Simulation summary

| Compound | Space group | Functional | Energy of formation [eV/atom] |
|---|---|---|---|
| AgPd2Ni3 | P-1 | r2SCAN | 0.0 |